First-principles data

Compound, Space group, Case, Method, Remark, Result, observed
Co7PdSi2Ge2, Pm, "neutral germanium-site vacancy (site 2 of 2), 24-atom supercell", r²SCAN+rVV10, -, density of states within about 0.4 eV of the Fermi energy 0.580 states/eV per atom; spin polarization near the Fermi level -41.59 %; total magnetic moment per cell 16.29 Bohr magnetons; largest on-site spin moment 1.784 Bohr magnetons, -
RhMn4Ta, F-43m, "chromium-for-manganese substitution, 1 in every 16 substituted", TM, "doubtful: the average over energy may be far from the value at the Fermi level itself, and can even change the other way", density of states within about 0.4 eV of the Fermi energy 1.187 states/eV per atom, -
Ag2SiSe3, P21/c, "(010) surface, 6.9 Å film", r²SCAN+rVV10, -, ionization energy 5.65 eV, -
SrMg6Zn4, P-6m2, "neutral Zn vacancy (8-fold site), 33-atom cell", r²SCAN+D3(BJ)-ATM, -, density of states within about 0.4 eV of the Fermi energy 0.378 states/eV per atom, -
PbInTe, C2/m, -, HSE06+D3(BJ), -, density of states within about 0.4 eV of the Fermi energy 0.149 states/eV per atom, -
K2P3, Fddd, "neutral potassium-site vacancy (8-fold site), 40-atom supercell", HSE06, -, theoretical largest energy gap near the Fermi level 1.442 eV; theoretical HOMO-LUMO gap 0.095 eV; total magnetic moment per cell 1 Bohr magnetons; largest on-site spin moment 0.090 Bohr magnetons, -
ordered Mg0.2Cd0.2Hg0.6Te (010) surface, Imm2, thickness t = 6.9 Å, r²SCAN, -, EA 4.03 eV, -
Ti2Te3 (010) surface, C2/m, thickness t = 5.6 Å, r²SCAN, -, electron work function 4.43 eV, -
CrScNa2O4, P2/m, -, LDA, -, largest on-site spin moment 2.769 Bohr magnetons, -
Sn2Ge5, P-1, "neutral tin-site vacancy (next to 3 Ge and 1 Sn), 28-atom supercell, Sn-rich conditions", r²SCAN, -, formation energy E_f 2.31 eV, -
Sc2Sb, P4/nmm, "(101) surface, 11.0 Å film", r²SCAN+SOC, -, electron work function 2.77 eV, -
VTiS2, P-31m, -, PBEsol, -, ΔE_f -1.31 eV per atom, -
GaMoTa2, P4/mmm, -, PET-MAD-S 1.6 (machine-learned potential), -, bulk modulus B_0 166 GPa, -
Au2GdSi2, I4/mmm, -, PBEsol, -, a 4.232 Å; c 10.14 Å; crystallographic density D_x 11.10 g/cc; mean nearest-neighbour distance 2.571 Å; shortest interatomic distance 2.295 Å, "a = 4.244 Å (ThCr2Si2 type, X-ray powder diffraction)"
Pd12Hf3Mg, P4/mmm, "neutral hafnium-site vacancy (site 2 of 2), relative to the pure elements, supercell of 32 atoms", OFR2, doubtful: it includes the strain energy of another functional's geometry, formation energy E_f 5.46 eV, -
ordered In0.25Al0.75P0.5Sb0.5 (11-20) surface, R3m, thickness t = 4.2 Å, N12-SX, -, ionization energy 5.70 eV, -